Simulation summary

[HSE06 + SOC] BaMgSnSb₂ (space group Cmc2₁), conduction electrons: S (300 K, doping 1e+18 cm⁻³) = -2 uV/K, S (300 K, doping 1e+19 cm⁻³) = -3 uV/K, S (300 K, doping 1e+20 cm⁻³) = -5 uV/K, S (300 K, doping 1e+21 cm⁻³) = -13 uV/K
[HSE06 + SOC] double perovskite Ca₂MgTeO₆, p-type carriers: S (300 K, doping 1e+18 cm⁻³) = 752 uV/K, S (300 K, doping 1e+19 cm⁻³) = 553 uV/K, S (300 K, doping 1e+20 cm⁻³) = 356 uV/K, S (300 K, doping 1e+21 cm⁻³) = 170 uV/K